At the rVV10 level, a sheet of Ti2Sn3Se10 in C2/m (1 layer) (remark: doubtful) shows a DOS within ~0.2 eV of E_F of 0.236 states/eV per atom.
According to r²SCAN+SOC, InCuPtMg in F-43m has a DOS within ~0.2 eV of E_F of 0.283 states/eV per atom and a mean Fermi speed of 11.29 10⁵ m/s.
At the HSE12 level, Zn4Cu4Hf in I4/mmm shows a DOS within ~0.2 eV of E_F of 0.228 states/eV per atom.
According to GGA-PBEsol, SnLaSe in P4/nmm has a DOS within ~0.2 eV of E_F of 0.539 states/eV per atom.